Simulation summary

r2SCAN+D3(BJ)-ATM gives Ag1 I4 Sc1 (space group I-4) (at 3 GPa) (remark: without LO-TO splitting) a maximum zone-center phonon frequency (no LO-TO splitting) of 278 cm⁻¹.